Computed values

tetragonal Au5AlBi (space group P4/mmm, no. 123) | DFT (r2SCAN) | volume per atom: 20.0 A^3/atom
tetragonal Cr4Mn5 (space group I4/mmm, no. 139) | DFT (r2SCAN) | volume per atom: 14.3 A^3/atom
rhombohedral LiHoSe2 (space group R-3m, no. 166) | DFT (r2SCAN) | volume per atom: 22.9 A^3/atom
triclinic C14H30N4O10 (space group P-1, no. 2) | r2SCAN+rVV10 | volume per atom: 8.5 A^3/atom